Crystal, Theory, Energy per unit interface area [J/m^2]
titanium monosilicide on top of N-terminated diamond (001), r²SCAN, 1.83
"C49-TiSi2 on top of silicon (110), with Er segregated at the interface", r²SCAN, 0.69